DFT results

crystal  space group  method  energy of formation [eV per atom]
monoclinic calcium bismuth oxide (CaBi3O6)  C2/c, No. 15  r²SCAN+rVV10  -1.64